Simulation summary

With r2SCAN+rVV10, we obtain for the band of the antisymmetric Ru-C stretch of CH bonded to two C and Ru (2 modes per cell) at the reacting site after the step O-H* + RuCp2 → O-Ru(C5H5)* + CpH on hydroxyl-terminated α-Al2O3(0001) (15.3 μ-OH/nm²) (1.4 nm² per periodic cell) (remark: not checked against measurements; the product may have lower forms; less sure, as it couples to atoms that were held) an out-of-plane IR intensity per cell of 0.1 km/mol. With GGA-PBEsol, we obtain for Pd_2 on bare Si(100)-p(2×2) featuring buckled surface dimers, no passivation (minimum-energy configuration found, non-reacted with the surface) (remark: the same calculation in r2SCAN+rVV10 missed its lab check; an atom lies within the surface; the intact adatom is only metastable) an island binding energy per atom with respect to well-separated adatoms (> 0 if bound) of -0.03 eV and a single-atom removal energy, referenced to an isolated adatom on the surface of -0.05 eV. Calculations on the band of the antisymmetric W-F stretch of F bonded to W (mixed with the motion of the slab's own bonds; the higher in wavenumber of 2 such; 2 modes per cell) at the reacting site after the step O-SiMe3* + WF6 → O-WF5* + SiMe3F (earlier: SiMe3(NMe2) binds at O-H and loses NMe2 as HNMe2) on α-cristobalite SiO2(101) surface with 4.9 single silanol groups per nm² (1.6 nm² per periodic cell) with rev-vdW-DF2 (remark: not checked against measurements; the product may have lower forms; less sure, as it couples to atoms that were held) yield an out-of-plane IR intensity per cell of 8.2 km/mol. Calculations on W diffusion along the coincidence interface of Mo(110) with Si-terminated 3C-SiC(111) (6:5 supercell match, relative rotation 19.5°, with the strain (2.3% and 0.2%) applied to SiC) with r²SCAN (remark: this method missed its lab check; an idealized interface) yield a segregation energy, E_seg, with respect to the most stable bulk site in Mo (negative for attraction) of 0.00 eV. With LAK on r2SCAN geometries, we obtain for Zn2SnO4 (P4122) with W at 3.1×10²¹ cm⁻³ on 25% of Sn sites (periodically doped with neutral impurities, r2SCAN cell parameters from before doping, excluding SOC) (remark: not checked against measurements; dopant states pin the Fermi level, so the carrier count is an estimate) a W share of the CB edge of 16 % and a difference in conduction band edge energy between spin channels (minority minus majority) of -0.014 eV. With transition-state theory on HSE06-D3(BJ)//r2SCAN+rVV10, we obtain for the etch step (*N)2(*NH)Ge(NH2) + HCl(g) → (*N)2(*NH)GeCl + NH3(g) (HCl replacing NH2; Ge in place of the reacting Si atom) on NH2/NH-terminated β-Si3N4(0001) (6.0 NH2/nm², 6.0 NH/nm²) (A_cell = 1.50 nm²) (remark: r2SCAN+rVV10 missed its lab check on barriers; a higher saddle may lie on the way; a proton is already shared or passed in the adsorbed state; the saddle covers only a later part of the step) a log10 of the rate constant in s⁻¹ for reaction from the adsorbed state at 25 °C of -10.8, a log10 of the rate constant in s⁻¹ for reaction from the adsorbed state at 250 °C of -0.6 and a log10 of the rate constant in s⁻¹ for reaction from the adsorbed state at 600 °C of 4.9. With r²SCAN, we obtain for W5Si3 (#140) (W5Si3-type, uniaxial tension along [001], other stress components relaxed) (remark: not checked against measurements; approximate; only a few wavevectors were tested) an ideal strength (true stress, limited by elastic instability) of 15.5 GPa and an engineering strain at which the crystal first becomes unstable in tension of 5.9 %. Calculations on interstitial fluorine near the interface between amorphous Al2O3 and the underlying amorphous InGaZn4O7 (located 0.3 Å inside the amorphous Al2O3 layer from interface 1, coordinated by 2 Al at charge +3 and by 1 Al + 1 Zn at charge -1) with HISS (remark: one site in one model; includes a wider rearrangement of the stack; involves a charge at which the stack's own anions bond to each other; the defect moves or rebonds away from this site; not converged with the cell's size; its depth differs with its charge; the same calculation in HSE06 missed its lab check) yield a trap energy ET − EV for the +3/-1 transition, with respect to the a-InGaZn4O7 valence band of 1.38 eV. Calculations on the Mo(NH3)(PF3)3 adsorbate on the mixed molybdenum/nitrogen termination of beta-Mo2N(001) with RPBE//rev-vdW-DF2 (remark: the same calculation in rev-vdW-DF2 missed its lab check; some starts fell apart, so it may be short-lived) yield a ΔE_form, energy zero set by solid Mo and HF, PH3, NH3 and H2 gases of -4.33 eV. With HISS + transition-state theory with r2SCAN prefactors, we obtain for interstitial H in a non-crystalline In-Ga-Sn mixed oxide (In:Ga:Sn = 4:1:1 by moles of metal) (N = 155 atoms, sample 4) (remark: a learned potential made the glass; the activation energy is too high, to judge by measurements on In-Ga-Zn oxides) an effective activation energy of defect diffusion, charge state +1, 100 to 400 °C of 1.68 eV and a log10 D0 (cm²/s), q = +1, 100–400 °C of -1.0. With r²SCAN, we obtain for GaP (F-43m) with Ge on 3.12% of the P sites (7.7×10²⁰ cm⁻³) (periodic array of neutral dopants, at the undoped r2SCAN lattice, no spin-orbit coupling) (remark: not checked against measurements) a Fermi velocity relative to that of the undoped band, corrected for supercell zone folding of 0.99, a Fermi-surface spectral weight of the unfolded band of 74 %, a Ge-derived fraction of the band at the Fermi level EF of 11 % and a contribution of the replaced host atom to the band at the Fermi surface before doping of 2.3 %. With HSE06 ΔSCF on r2SCAN+rVV10 geometries, we obtain for a surface Ga atom (bonded to 3 As, and to N of the adsorbate; 0.2 Å below the adsorbate-free surface's top heavy atom) beside intact adsorbed SiH(NMe2)3 on GaAs(110) (clean surface) (adsorbed at an areal density of 0.74/nm²) (remark: its lab check passed, but had no case like this) a Ga 2p3/2 relative binding energy (substrate line set to zero) of 0.09 eV. Calculations on the reaction Ru(Me-amd)2(CO)2* → Ru(Me-amd)(CO)2* + Me-amd* on Ru(0001) precovered with 5.0 CH3 per nm² (1.59 nm² cell, Me-amd: N,N'-dimethylacetamidinate) with r2SCAN+rVV10//rev-vdW-DF2 (remark: the same calculation in rev-vdW-DF2 missed its lab check on clean surfaces' barriers; DFT didn't follow the whole path) yield an activation energy from the adsorbed reactant of 0.56 eV. Calculations on wurtzite AlN with 25% Be and 25% Hf on the cation sublattice (σ = 0, Al24Be12Hf12N48 SQS (one configuration), lowest path found for P reversal of 48 f.u., no constraint on the path) with HSE06 on r2SCAN+rVV10 geometries (remark: not checked against measurements) yield a ΔEsw (switching barrier) of 48.1 meV per formula unit. Calculations on the etch step *Ga + *NH2 + HBr(g) → *Ga-Br + NH3(g) (HBr turning NH2 into NH3; once the site has reacted with 2 HBr) on bare GaN(10-10) (0.99 nm² cell) with r2SCAN+rVV10 yield a zero-point vibrational energy (ZPVE) correction to the reaction energy, with reactants and products at infinite separation of 0.04 eV. Calculations on [Ni(H2PO4)3(H2O)3]⁻ dissolved in water (octahedral, triplet, ligand bound by 3 phosphoryl O, protonated at phosphoryl O ×6; ligand, in any protonation state: phosphate) with B3LYP-D4/C-PCM with no outer waters yield a highest ν_harm of 3831 1/cm. Calculations on an O atom (bonded to 4 Zn at 1.90 to 2.07 Å) in a-In-Zn-O (cation ratio In:Zn = 1:5) (undefected host, quenched structure no. 3) with r2SCAN with semicore states (remark: such values missed their lab check; a learned potential made the glass) yield an oxygen-17 quadrupolar coupling C_Q of 1.46 MHz. With r2SCAN+rVV10, we obtain for t-phase HfO2 (P42/nmc) with 6.25% Ba (cation-site basis) and 3.12% compensating O vacancies (O-site basis) (in-plane cell vectors of the polar phase's (111) plane scaled by +2% biaxial strain, own orientation of lowest energy, one special quasi-random Hf30Ba2O62 cell) (remark: the tetragonal cell is distorted, and is tetragonal only on average) an average Born effective charge of Ba of 2.83 e, an average Born effective charge of Hf of 5.16 e and an average Born effective charge of O of -2.59 e. With r2SCAN+rVV10//rev-vdW-DF2, we obtain for MoH2Cp2* → MoH2(Cp)* + (Cp)* on Mo(110) at an O precoverage of 11.4 nm⁻² (slab cell with a surface area of 1.75 nm²) (remark: the same calculation in rev-vdW-DF2 missed its lab check on clean surfaces' barriers; the layer has a lower arrangement that the search missed; the barrier may be far too high, as the path may not begin at the reactant's lowest pose; the saddle has no imaginary mode on a rigid slab; the layer rearranges into a higher form than its reference, and a lower one may exist) a TS energy vs. gas-phase reactant of -1.86 eV. Calculations on the reaction RuH2(PF3)4* → RuH2(PF3)3* + PF3* on Al-terminated RuAl(100) precovered with 4.3 C2H5 per nm² (1.61 nm² cell) with RPBE//rev-vdW-DF2 (remark: an adsorbed state may be short-lived; only a state on top of the layer, and a chemisorbed one may have been missed; the barrier may be too high, as the path starts above the reactants' lowest state; the reactant is unbound in this method, so this means little) yield an activation energy from the adsorbed reactant of 3.57 eV. With r2SCAN+rVV10//rev-vdW-DF2, we obtain for the reaction (MeCp)* → cyclo[C(CH2)CHCHCHCH]* + H* on Al-terminated D023-ZrAl3(110) (remark: not checked against measurements) a reaction energy with each species adsorbed separately of 0.33 eV. With r2SCAN on r2SCAN+rVV10 geometries, we obtain for an N atom (in C8H25N4Sn; bonded to 2 C and Sn; accepting an H bond from O) of reacted Sn(NMe2)4 (turned into C8H25N4Sn (with H from the slab, on Hf and O)) on hydroxylated monoclinic HfO2 (001) facet with 7.6 μ-OH groups per nm² (adsorbed at an areal density of 0.95/nm²) (remark: other products may be lower) a Bader atomic charge q(N) in the electronic ground state of -1.28 e, a final-state Bader charge of N, including the core-hole charge of -1.19 e and a Bader electrons gained by the adsorbate upon core-hole creation (overestimates the charge transfer) of 0.17. With optB88-vdW//rev-vdW-DF2, we obtain for the reaction AlH2(Me-amd)* → AlH2* + Me-amd* on Al-terminated Ni2Al3(10-11) (Me-amd: N,N'-dimethylacetamidinate) (remark: the same calculation in rev-vdW-DF2 missed its lab check; the barrier may be far too high, as the path may not begin at the reactant's lowest pose; no saddle, as the path falls straight to the products) a top of the proposed energy profile, referenced to the adsorbed reactant of 0.63 eV and an E_max of the proposed path vs. gas-phase reactant of -2.38 eV. Calculations on the reaction Co(tmeda)Cl2* → Co(CH3N(CH3)CH2CHN(CH3)CH3)Cl2* + H* on Si-terminated CoSi2(111) precovered with 8.1 H per nm² (1.49 nm² cell, tmeda: tetramethylethylenediamine) with harmonic transition-state theory on rev-vdW-DF2 (remark: this method missed its lab check on clean surfaces' barriers; an adsorbed state may be short-lived; it may split as it lands; the layer has a lower arrangement that the search missed; the barrier may be too low, as DFT didn't follow the whole path; may be too fast, as any rise to the separated fragments isn't counted) yield a 200 °C forward rate constant, log10(k/s⁻¹) of -3.9, a 300 °C forward rate constant, log10(k/s⁻¹) of -0.7 and a 400 °C forward rate constant, log10(k/s⁻¹) of 1.6. With r2SCAN on r2SCAN+rVV10 geometries, we obtain for a surface Si atom (bonded to 4 Ni and Si, and to F of the adsorbate; 0.1 Å above the adsorbate-free surface's top heavy atom; one of 2 alike) beside reacted TaF5 (split into F4Ta (on Si) and F (on Si)) on bare NiSi(010), in the setting Pnma, whose b is the shortest axis (coverage 0.89 per nm²) (remark: the thin slab distorts; the surface is metastable, as it has a lower form; other products may be lower) a Bader atomic charge q(Si) in the electronic ground state of 1.04 e, a final-state Bader charge of Si, including the core-hole charge of 0.39 e and a peak-to-peak variation of the initial-state silicon 2p3/2 shift among like atoms of 0.26 eV. Calculations on perovskite BaTiO3:Zn,La (1 Zn_Ti + 2 La_Ba per 8 f.u.) (lowest-energy config. found, stress = 0, SG Cm) with r2SCAN+rVV10 (remark: not checked against measurements) yield an average Ba bond length of 2.840 Å, a minimum Ba bond distance d_min of 2.740 Å, a Ba-site ECoN of 11.8, a largest deviation of Ba from its ideal lattice site of 0.10 Å, an average La bond length of 2.691 Å and a minimum La bond distance d_min of 2.493 Å. Calculations on the reactant complex of the gas-phase protolysis W(NH2)Cl4 + NH3 → W(NH2)2Cl3 + HCl (doublet) with PW6B95-D3(BJ)//ωB97X-D3(BJ) (remark: not checked against measurements; strong spin-orbit coupling is left out) yield a relative enthalpy at 298 K (vs. separated reactants) of -99.2 kJ/mol. Calculations on the recoil ejection of GeH from the surface of Ge(100)-(2×1), with one OH and one H on each dimer, and every OH on the same side of the row (kick along the outward normal to the group GeH as a whole, which has 3 Ge-Ge bonds to the surface and whose Ge lies 2.12 Å below the highest atom, 1.28 nm² cell at 0 K) with r²SCAN (remark: Bader's method divides the host's own bonds unreliably) yield a net Bader charge of the kicked germanium atom prior to recoil of 0.28 e and a pre-recoil average Bader net charge of the germanium atoms bonded to it of 0.19 e. Calculations on the reaction Rh(acac)(cod)* → Rh(cod)* + acac* on Rh(111) precovered with 2.5 CH3 per nm² (1.57 nm² cell, acac: acetylacetonate, cod: 1,5-cyclooctadiene) with optB88-vdW//rev-vdW-DF2 (remark: the same calculation in rev-vdW-DF2 missed its lab check on clean surfaces' barriers; the layer rearranges into a higher form than its reference, and a lower one may exist; the search may have missed a lower arrangement of the layer; any barrier to entering the layer is left out; DFT didn't follow the whole path) yield a TS energy vs. gas-phase reactant of -2.59 eV. Calculations on the 15 O atoms (those within 4 Å of the defect) at an O vacancy with one H 2.3 Å away (charge -1; as H on metal; the missing O was bonded to 2 In and 1 Zn; the metals nearest to the vacant site are In at 1.6 Å, In at 1.8 Å, Zn at 2.3 Å, Zn at 2.8 Å and Zn at 3.3 Å) in amorphous In-Ga-Zn-O (In:Ga:Zn = 2:1:2) with r²SCAN (remark: not checked against measurements; a learned potential made the glass; metals trap two of the electrons, and in HSE06 such forms are almost never as stable as charge +1; without the cell's charged background, about 0.2 eV higher per unit of positive charge) yield a mean initial-state ΔEB(O 1s) relative to the same atoms with no defect of -0.08 eV. Calculations on the reaction of the OH⁻ anion with GaCl2(H2O)–SbH2 (model compound for GaSb) that cleaves the Ga–Sb linkage in water (3 extra explicit H2O, [etchant] = 1 M, hydrolysis pathway) with ωB97M-V/C-PCM//B3LYP-D4 (remark: this method missed its lab check; includes the metal's uptake of water; the metal may hold too few waters) yield a reactant-complex free energy at 25 °C, referenced to the free reactants of -78.5 kJ/mol, a Gibbs energy at 25 °C of transition state 1 (Ga–O formation with Ga–Sb scission) with respect to the infinitely separated reactants of 9.7 kJ/mol, a ΔG(INT) vs. separated reactants, bond cleaved and no new non-water ligand on the metal, 25 °C of -2.4 kJ/mol, a Gibbs energy ΔG of transition state 2 (transfer of hydrogen) relative to the infinitely separated reactants at 25 °C of 3.4 kJ/mol and a product-complex free energy at 25 °C, referenced to the free reactants of -62.2 kJ/mol. With LAK on r2SCAN geometries, we obtain for an In atom (bonded to 6 O at 2.08 to 2.38 Å) in a-In-Ga-O (cation ratio In:Ga = 1:2) (undefected host, quenched structure no. 8) (remark: such values missed their lab check, which had only other elements; a learned potential made the glass) a ¹¹⁵In quadrupolar coupling constant C_Q of 195 MHz.